Computed values

compound  space group  system  method  remark  result
GaN (gallium mononitride)  -  (P_{N} + Nᵢ) complex, charge +1, C1 symmetry, atom: the defect's P, with 2 N and 4 Ga as neighbours  DFT (r2SCAN)  -  largest wavenumber from the one-atom partial Hessian (rest of the lattice frozen) 560 cm-1; Einstein wavenumber along the intermediate principal axis (all other atoms fixed) 451 cm-1; lowest principal Einstein frequency of the atom with the rest of the lattice held fixed 401 cm-1
a-HfO₂ functionalized with OH at 6.7 groups/nm²  -  C atom (bonded to O and 2 C; one of 2 alike) of intact adsorbed acetylacetone (enol), coverage 0.84 per nm²  r2SCAN ΔSCF on r2SCAN+rVV10 geometries  not checked against measurements; one small patch, and a learned potential made the glass  initial-state part of the C 1s shift (relative to C bonded to O and 2 C in gaseous Hacac, C-O 1.25 Å, C-C 1.43 to 1.50 Å) 0.78 eV
Ru(0001) + 1/4 ML O (hcp hollows, 2×2)  -  band of the up-and-down vibration of H bonded to three Ru (one mode per cell) at the reacting site after the step RuCp2 → C10H9Ru* + H* (RuCp2 dissociates at a C-H bond of a ring), 1.0 nm² cell  DFT-PBEsol  such values missed their lab check in r2SCAN+rVV10; the product may have lower forms  band position (harmonic approximation) 1187 cm-1
a-Al₂O₃ functionalized with OH at 7.2 groups/nm²  -  surface O atom (bonded to H and 2 Al, and to Zr of the adsorbate; donating an H bond to O; 1.2 Å below the adsorbate-free surface's top heavy atom) beside intact adsorbed Zr(NMe2)4, coverage 0.45 per nm²  r2SCAN ΔSCF on r2SCAN+rVV10 geometries  its lab check passed, but had no case like this; one small patch, and a learned potential made the glass; the surface is metastable, as it has a lower form; at best metastable, as a reacted form is lower  binding energy E_b of the oxygen 1s level with respect to the vacuum level of the surface without adsorbates (calibrated to one measured line) 537.22 eV; O 1s relative binding energy (substrate line set to zero) 1.19 eV; initial-state component of the O 1s binding energy shift with respect to the substrate line 1.03 eV; O 1s final-state shift vs. the substrate line 0.16 eV
Mo3Si  Pm-3n  C migration by the interstitial mechanism  DFT (r2SCAN)  not checked against measurements  migration energy for three-dimensional diffusion excluding zero-point energy 0.38 eV; migration energy for three-dimensional diffusion including zero-point energy 0.36 eV
4H-carborundum  P6₃mc, #186  substitutional vanadium impurity at the silicon site paired with a carbon monovacancy, in its lowest form at each charge  DD-r2SCAN  not checked against measurements  minimum eigenvalue of the elastic dipole tensor P(q = +1), electron chemical potential at the VBM (positive for a defect that expands the host) -4.5 eV; elastic dipole tensor, middle principal component, q = +1, E_F at VBM, positive if the defect expands the lattice 3.1 eV; largest principal elastic dipole component, q = +1, Fermi level referenced to and set at the VBM (positive sign for lattice dilation) 3.1 eV
H_i near the interfaces of the HfO₂/SiO₂/Si(110) stack  -  1.2 Å into the Si from interface 1, the upper (110) face of Si against SiO2, bonded to 1 O at charge +1, bonded to 1 Si at charge -1, Fermi level at the VBM of Si, against H2 molecules  HISS  one site in one model; its depth differs with its charge; not checked against measurements  formation energy, charge state +1 -0.03 eV; formation energy, charge state -1 2.16 eV
gaseous W(C2Me2)(CO)5  -  name: (2-butyne)pentacarbonyltungsten  binary-encounter-Bethe (BEB) theory on G0W0 levels//ωB97X-D3(BJ)  not checked against measurements  peak electron-impact TICS 32.0 Å²; electron energy at the ionization cross section maximum 80 eV
HfZrO4  Pc  Si on Hf's site, net spin 1 μB at charge -1 and 0 μB at charge -2  DD-r2SCAN  -  trap level E_t − E_v (2-/1-) 5.54 eV; trap depth E_c − E_t (2-/1-) 0.79 eV
clean Ni(111)  -  ordered monolayer of the phosphonic acid C12H11O3P (R-PO(OH)2 → RPO3H* + ½ H2, R = biphenyl-4-yl), 4.81 molecules per nm², 2 per cell  rev-vdW-DF2  this kind of calculation missed its lab check; such tilts were far too large  average chain tilt angle with respect to the surface normal 26 degrees
gaseous Pt(CO)2(PF3)  -  name: dicarbonyl(trifluorophosphine)platinum  binary-encounter-Bethe (BEB) theory on G0W0 levels//ωB97X-D3(BJ)  not checked against measurements  Maxwellian EII rate coefficient at kT_e = 2 eV 4.6e-16 m³/s; Maxwellian EII rate coefficient at kT_e = 3 eV 3.4e-15 m³/s; Maxwellian EII rate coefficient at kT_e = 5 eV 2.1e-14 m³/s; Maxwellian EII rate coefficient at kT_e = 10 eV 1.1e-13 m³/s
Si grain-boundary diffusion in fcc Al along the Σ5 (210)[001] symmetric tilt boundary  -  -  DFT (r2SCAN)  this method missed its lab check  substitutional Si energy relative to the most stable Si site there 0.00 eV; ΔE(Si_Al–V_Al) vs. the lowest-energy Si configuration there 0.42 eV; energy of the Si interstitial/interstitialcy relative to the lowest-energy Si configuration there 0.03 eV
Si on S's site in free-standing monolayer 1T-ZrS2  -  -  hybrid DFT (HSE06)  one charge is never the lowest in HSE06 (negative U); a charge is only barely stable; such values missed their lab check  trap level E_t − E_v (2-/1-) 1.94 eV; trap depth E_c − E_t (2-/1-) 0.11 eV; (-1/-2) transition level referenced to vacuum -5.17 eV
Ga-N bond breaking by F⁻(aq) in GaN modeled as a Ga(OH)F(H₂O)-NHGa(OH)₂(H₂O) cluster  -  3 further explicit waters, etchant at 1 mol/L, a path on which the metal first binds the new group  B3LYP-D4/C-PCM  this method missed its lab check; the metal has fewer neighbors than in many solids, so may react far more easily than its film; the metal may hold too few waters; ωB97M-V's barriers on metals are below measured ones; forms with a further bridge, which can be much lower, were left out  ΔG at 25 °C from the lower to the upper of the two points defining the ωB97M-V barrier 54.6 kJ mol⁻¹
splitting of Si(CH₃)F₂–OSiH₃ (a cluster mimicking low-k organosilica) at the Si–O bond by HF under aqueous conditions  -  3 further explicit waters, etchant at 1 mol/L, associative path  LC-ωPBE-D3(BJ)/SMD//B3LYP-D4  this method missed its lab check  Gibbs free energy of the product complex relative to the separated reactants at 25 °C 37.9 kJ mol⁻¹
amorphous multicomponent oxide with In, Ga and Zn cations in a mole ratio of 1:1:4  -  O atom (bonded to 1 In and 2 Zn; 3.81 Å from the defect) at interstitial H (charge -1; as H on metal; nearest metals Zn at 1.7 Å, In at 2.0 Å, Zn at 2.8 Å, In at 3.3 Å and Zn at 3.4 Å)  HSE06 on r2SCAN geometries  such values missed their lab check; a learned potential made the glass; usually not the lowest form at this charge  nuclear quadrupole coupling constant C_Q of ¹⁷O 5.63 MHz
reaction NH₃* → NH₂* + H* on Mo(110) with 1.1 toluene per nm² preadsorbed  -  1.75 nm² cell  harmonic transition-state theory on r2SCAN+rVV10//rev-vdW-DF2  the same calculation in rev-vdW-DF2 missed its lab check on clean surfaces' barriers; any barrier to entering the layer is left out  log10 of the reactive sticking coefficient at 300 °C, neglecting site blocking by the layer -0.1
gaseous ScEt3  -  name: triethylscandium  binary-encounter-Bethe (BEB) theory on Hartree-Fock orbitals with an ωB97M-V threshold  not checked against measurements  peak electron-impact TICS 21.5 Å²; electron energy at the ionization cross section maximum 70 eV
α-cristobalite SiO2(101) with 4.9 F per nm²  -  etch step (*O)2SiF2 + Cl(g) → (*O)SiClF2 + *O• (Cl• breaking the Si-O back bond, from the Si side; once the site has reacted with 1 HF), 1.63 nm² cell  r2SCAN+rVV10  -  r(Si–Cl) for the newly formed bond, product 2.01 Å
InP (indium monophosphide)  -  (C_{P} + P_{In}) complex, charge 0, spin 1/2, about Cs symmetry, nucleus: In with 4 P at 2.56 to 2.58 Å, 2.58 Å from the atom with the most spin  PBEsol on HSE06 geometries  -  Voronoi spin population of the atom 0.036 electrons
Si DB backed by three C atoms near the 4H-SiC(112̄0)/SiO₂ interface  -  0.8 Å into the 4H-SiC from interface 1, total charge 0, reaction: Si-H + H2O → Si-OH + H2  RPBE  one path at one site in one model; the reactants have a lower arrangement; not checked against measurements  initial-state energy E_IS referenced to the isolated neutral passivated dangling bond and H₂O(g) 0.57 eV
O vacancy with added S near the amorphous SiO₂/amorphous InGaZnO₄ interface  -  0.8 Å into the amorphous InGaZnO4 from interface 1  hybrid DFT (HSE06)  one site in one model; a lower structure may be missing; the passivant doesn't stay bonded at the defect; includes a wider rearrangement of the stack; an unsure charge correction; its depth differs with its charge; not checked against measurements  energy released on binding a free S atom, with the Fermi level at the valence-band maximum of amorphous InGaZnO₄ 11.75 eV; energy required to remove the S atom to a free atom, with the Fermi level at midgap of amorphous InGaZnO₄ 6.50 eV
Au at an Ru site in a-Ru₅₀Ti₅₀  -  mean over sites  DFT (r2SCAN)  not checked against measurements; a learned potential made the glass; some hops differ from the host atom's; sites were chosen for an easy hop of the host's atom  binding energy of the solute–V_Ru pair at neighbouring sites (positive = bound) 0.18 eV
the reaction Al(Cp)* → Al* + (Cp)* on Al/Ru-terminated RuAl(110)  -  -  rev-vdW-DF2  this method missed its lab check  transition-state energy referenced to the vapour-phase reactant -2.70 eV